{"formula": "(110) Fe₂CoNi₄ surface", "sg": "I4/mmm, no. 139", "case": "t_film = 7.0 Å", "xc": "r²SCAN", "work function [eV]": 4.56}
{"formula": "(101̄0) Co₅Ni surface", "sg": "P6̄2m, no. 189", "case": "t_film = 11.1 Å", "xc": "BEEF-vdW", "work function [eV]": 4.61}
{"formula": "CoPtSe₄", "case": "sheet", "xc": "BLYP", "remark": "doubtful", "work function [eV]": 5.31}
{"formula": "(112̄0) MgCuS₂ surface", "sg": "P3m1, no. 156", "case": "t_film = 3.8 Å", "xc": "LDA", "work function [eV]": 5.80}